Computed values

Compound  Space group  Case  Functional  Remark  Overall reaction energy per atom removed [eV]
bulk BaF2  Fm-3m  etch reaction BaF2(s) + Hacac(g) → BaF(acac)(g) + HF(g)  HSE06-D3(BJ)//r²SCAN+rVV10  only r2SCAN+rVV10 has a lab check's verdict  3.71
β-ZrF4(-111)  -  reaction Zr* + 4 F* + Zn(C2H5)2(g) → Zr vacancy + ZrF3(C2H5)(g) + ZnF(C2H5)(g) at a top Zr atom (originally bonded to 6 F), 1.80 nm² cell  r²SCAN+rVV10  this method missed its lab check on which materials etch  3.86
(10-14) MgCl2  -  reaction Mg* + 2 Cl* + 2 N2H4(g) → Mg vacancy + MgCl2(N2H4)2(g) at a top Mg atom (originally bonded to 5 Cl), in-plane supercell area: 1.56 nm2  rev-vdW-DF2//r²SCAN+rVV10  not checked against measurements  0.54
(100) HfF4  -  reaction Hf* + 4 F* + 3 CH4(g) → Hf vacancy + HfF(CH3)3(g) + 3 HF(g) at a top Hf atom (originally bonded to 6 F), in-plane supercell area: 1.52 nm2  RPBE//r²SCAN+rVV10  r2SCAN+rVV10 missed its lab check on which materials etch  7.82
bulk ZnCl2  Pna21  etch reaction ZnCl2(s) + C2H6(g) → ZnCl(C2H5)(g) + HCl(g)  ωB97M-V//r²SCAN+rVV10  only r2SCAN+rVV10 has a lab check's verdict  3.03
NiCl2(10-14) with one added NiCl2 unit  -  reaction Ni* + 2 Cl* + 2 NH3(g) → NiCl2(NH3)2(g) at the added Ni atom (originally bonded to 4 Cl), 1.44 nm² cell  rev-vdW-DF2//r²SCAN+rVV10  not checked against measurements; another spin state is close in energy; its electronic state is in doubt  -1.55
AlF3 bulk phase  R-3c  etch reaction AlF3(s) + 3 HCOOH(g) → Al(HCOO)3(g) + 3 HF(g)  r²SCAN+rVV10  -  3.22
fluorinated α-Al2O3(0001), with 15.3 F per nm²  -  reaction Al* + 3 F* + 3 HNMe2(g) → Al vacancy + Al(NMe2)3(g) + 3 HF(g) at a top Al atom (originally bonded to 3 O and 3 F), 1.37 nm² cell  HSE06-D3(BJ)//r²SCAN+rVV10  r2SCAN+rVV10 missed its lab check on which materials etch; the last uptake includes an O atom's return to its site  7.58
LaF3 bulk phase  P-3c1  etch reaction LaF3(s) + HCOOH(g) → LaF2(HCOO)(g) + HF(g)  HSE06-D3(BJ)//r²SCAN+rVV10  only r2SCAN+rVV10 has a lab check's verdict  4.19
F-terminated m-ZrO2(-111) (18.0 F nm⁻²)  -  reaction Zr* + 4 F* + 2 Zn(C2H5)2(g) → Zr vacancy + ZrF2(C2H5)2(g) + 2 ZnF(C2H5)(g) at a top Zr atom (originally bonded to already come out onto the surface, 6.4 Å from its site, and has 6 F), restructured surface, 1.33 nm² supercell  r²SCAN+rVV10  this method missed its lab check on which materials etch; the surface has many rebuilt forms, and lower ones may exist; the surface is metastable, as it has a lower form  4.86
(110) MgF2  -  reaction Mg* + 2 F* + 2 HBr(g) → Mg vacancy + MgBr2(g) + 2 HF(g) at a top Mg atom (originally bonded to 5 F), in-plane supercell area: 1.58 nm2  rev-vdW-DF2//r²SCAN+rVV10  r2SCAN+rVV10 missed its lab check on which materials etch  4.99
clean NiO(100)  -  reaction Ni* + 2 Hacnac(g) → Ni vacancy holding 2 H + Ni(acnac)2(g) (acnac = 4-iminopent-2-en-2-olate) at a top Ni atom (originally bonded to 5 O), in-plane supercell area: 1.38 nm2  RPBE//r²SCAN+rVV10  r2SCAN+rVV10 missed its lab check on which materials etch  -0.66
fluorinated bixbyite In2O3(111), with 3.4 F per nm²  -  reaction In* + 3 F* + CO(g) → In vacancy + InF3(CO)(g) at a top In atom (originally bonded to 3 O and 3 F), 1.78 nm² cell  RPBE//r²SCAN+rVV10  not checked against measurements  3.57
clean MgO(100)  -  reaction Mg* + 2 CF3COOH(g) → Mg vacancy holding 2 H + Mg(CF3COO)2(g) at a top Mg atom (originally bonded to 5 O), in-plane supercell area: 1.41 nm2  RPBE//r²SCAN+rVV10  r2SCAN+rVV10 missed its lab check on which materials etch  0.46
LiF bulk phase  Fm-3m  etch reaction LiF(s) + CO(g) → LiF(CO)(g)  rev-vdW-DF2//r²SCAN+rVV10  only r2SCAN+rVV10 has a lab check's verdict  2.36
LaCl3(10-10)  -  reaction La* + 3 Cl* + 3 Hhfac(g) → La vacancy + La(hfac)3(g) + 3 HCl(g) at a top La atom (originally bonded to 8 Cl), 1.96 nm² cell  rev-vdW-DF2//r²SCAN+rVV10  r2SCAN+rVV10 missed its lab check on which materials etch  3.21
(001) SnF4  -  reaction Sn* + 4 F* + 3 HCl(g) → Sn vacancy + SnFCl3(g) + 3 HF(g) at a top Sn atom (originally bonded to 6 F), in-plane supercell area: 1.65 nm2  RPBE//r²SCAN+rVV10  r2SCAN+rVV10 missed its lab check on which materials etch  0.40
(111) CdF2  -  reaction Cd* + 2 F* + CH3COOH(g) → Cd vacancy + CdF(CH3COO)(g) + HF(g) at a top Cd atom (originally bonded to 7 F), in-plane supercell area: 1.50 nm2  ωB97M-V//r²SCAN+rVV10  r2SCAN+rVV10 missed its lab check on which materials etch  4.37
ScF3(100) at its sixfold site  -  reaction Sc* + 3 F* + 2 Al(CH3)3(g) → Sc vacancy + ScF(CH3)2(g) + 2 AlF(CH3)2(g) at a top Sc atom (originally bonded to 6 F), 1.62 nm² cell  HSE06-D3(BJ)//r²SCAN+rVV10  r2SCAN+rVV10 missed its lab check on which materials etch; includes a rearrangement of the surface; the vacancy's form may be peculiar to r2SCAN+rVV10  6.13
fluorinated wurtzite ZnO(10-10), with 11.9 F per nm²  -  reaction Zn* + 2 F* + CH3COOH(g) → Zn vacancy + ZnF(CH3COO)(g) + HF(g) at a top Zn atom (originally bonded to 4 F and 1 O), 1.34 nm² cell  ωB97M-V//r²SCAN+rVV10  r2SCAN+rVV10 missed its lab check on which materials etch; the surface is metastable, as it has a lower form  2.46
clean Cu2O(111)  -  reaction Cu* + HCOOH(g) → Cu vacancy holding 1 H + Cu(HCOO)(g) at a top Cu atom (originally bonded to 1 O), in-plane supercell area: 1.24 nm2  RPBE//r²SCAN+rVV10  r2SCAN+rVV10 missed its lab check on which materials etch; its electronic state is in doubt  1.52
fluorinated β-Ga2O3 (010) surface with an F coverage of 11.6 nm⁻²  -  reaction Ga* + 3 F* + 2 NMe3(g) → Ga vacancy + GaF3(NMe3)2(g) at a top Ga atom (originally bonded to 3 F and 2 O), in-plane supercell area: 1.37 nm2  HSE06-D3(BJ)//r²SCAN+rVV10  not checked against measurements; the surface is metastable, as it has a lower form  1.50
fluorinated bixbyite Y2O3(111), with 3.1 F per nm²  -  reaction Y* + 3 F* + Al(CH3)3(g) → Y vacancy + YF2(CH3)(g) + AlF(CH3)2(g) at a top Y atom (originally bonded to 3 O and 3 F), 1.94 nm² cell  r²SCAN+rVV10  this method missed its lab check on which materials etch  9.30
CoCl2 bulk phase  R-3m  etch reaction CoCl2(s) + 2 C2H6(g) → Co(C2H5)2(g) + 2 HCl(g)  r²SCAN+rVV10  another spin state is close in energy  6.10
(100) HfF4  -  reaction Hf* + 4 F* + 3 CH3COOH(g) → Hf vacancy + HfF(CH3COO)3(g) + 3 HF(g) at a top Hf atom (originally bonded to 6 F), in-plane supercell area: 1.52 nm2  HSE06-D3(BJ)//r²SCAN+rVV10  r2SCAN+rVV10 missed its lab check on which materials etch  3.40
solid Ir  Fm-3m  etch reaction Ir(s) + 2 Hacac(g) → Ir(acac)2(g) + H2(g)  rev-vdW-DF2//r²SCAN+rVV10  only r2SCAN+rVV10 has a lab check's verdict  2.74
SrF2 bulk phase  Fm-3m  etch reaction SrF2(s) + 2 H(Me2amd)(g) → Sr(Me2amd)2(g) + 2 HF(g) (Me2amd = N,N'-dimethylacetamidinate)  RPBE//r²SCAN+rVV10  only r2SCAN+rVV10 has a lab check's verdict  4.39
(010) YF3  -  reaction Y* + 3 F* + 3 SiH4(g) → Y vacancy + YH3(g) + 3 SiH3F(g) at a top Y atom (originally bonded to 8 F), in-plane supercell area: 1.66 nm2  HSE06-D3(BJ)//r²SCAN+rVV10  r2SCAN+rVV10 missed its lab check on which materials etch  9.93
(110) CuI  -  reaction Cu* + I* + TMEDA(g) → Cu vacancy + CuI(TMEDA)(g) (TMEDA = tetramethylethylenediamine) at a top Cu atom (originally bonded to 3 I), in-plane supercell area: 1.52 nm2  ωB97M-V//r²SCAN+rVV10  not checked against measurements; includes a rearrangement of the surface; the vacancy's form may be peculiar to r2SCAN+rVV10  1.89
(110) ZnF2  -  reaction Zn* + 2 F* + HNMe2(g) → Zn vacancy + ZnF(NMe2)(g) + HF(g) at a top Zn atom (originally bonded to 5 F), in-plane supercell area: 1.65 nm2  HSE06-D3(BJ)//r²SCAN+rVV10  r2SCAN+rVV10 missed its lab check on which materials etch  4.14
amorphous HfO2 with 6.7 F per nm²  -  reaction Hf* + 4 F* + Sn(acac)2(g) → Hf vacancy + HfF3(acac)(g) + SnF(acac)(g) at a top Hf atom (originally bonded to 5 F and 1 O), 1.19 nm² cell  r²SCAN+rVV10  this method missed its lab check on which materials etch; one patch of a glass that a learned potential made; the surface is metastable, as it has a lower form  3.79
solid Ru  P63/mmc  etch reaction Ru(s) + 2 Hhfac(g) → Ru(hfac)2(g) + H2(g)  r²SCAN+rVV10  -  2.02